## Hf6MnZn5 in Immm, orthorhombic
r2SCAN meta-GGA results
elastic stiffness constant C11: 238 GPa
elastic stiffness constant C12: 108 GPa
elastic stiffness constant C13: 49.7 GPa
elastic stiffness constant C22: 179 GPa
elastic stiffness constant C23: 110 GPa
elastic stiffness constant C33: 242 GPa